We ran r2SCAN on MgGa2SnN4 (112) [I-42m, no. 121] (remark: may be polar) and found that its surface formation energy is 2.05 J/m2.
We ran r2SCAN on NdFe4Co (11-20) [P-6m2, no. 187] and found that its surface formation energy is 1.85 J/m2.
We ran r2SCAN on Ba3Sc2O6 [I4/mmm, no. 139] and found that its r2SCAN-BTE phonon thermal conductivity at 300 K, maximised over all directions is 5.03 W/(m·K).
We ran r2SCAN on YIn(BO3)2 [R-3] and found that its r2SCAN-BTE phonon thermal conductivity at 300 K, maximised over all directions is 11.02 W/(m·K).
We ran DD-r2SCANH with spin-orbit coupling on GaAlCl4 (gallium(I) tetrachloroaluminate) [P21/c, no. 14] and found that its smallest vertical gap relative to the band gap Eg, both from DD-r2SCANH is 0.07 eV.
We ran r2SCAN+U on CrVO4-type titanium(III) phosphate and found that its net magnetization is 0.00 μB per atom.
We ran Boltzmann equation in r2SCAN on YAP (yttrium orthoaluminate) and found that its coherence fraction κC/(κP + κC) at 300 K from r2SCAN BTE calculations is 5.36 %, its ratio of maximum to minimum directional lattice thermal conductivity at 300 K from the Boltzmann transport equation with the r2SCAN functional is 1.26, its lowest principal lattice thermal conductivity at 300 K from the phonon Boltzmann equation with r2SCAN force constants is 9.76 W/(m·K), its average phonon linewidth-to-frequency ratio at 300 K from the Boltzmann transport equation with r2SCAN is 1.53 %, its isotropic average of the lattice thermal conductivity tensor at 300 K (Boltzmann transport, r2SCAN meta-GGA) is 11.30 W/(m·K) and its mean phonon thermal conductivity κph at 300 K and 20 nm grain size calculated with the r2SCAN functional is 4.12 W/(m·K). When YAlO3 (Pnma) is measured, the thermal conductivity is 11 W/(m K) (orthorhombic).
When Sr2MgTeO6 [C2/m, no. 12] is calculated with r2SCAN, the heat of formation is -2.57 eV per atom.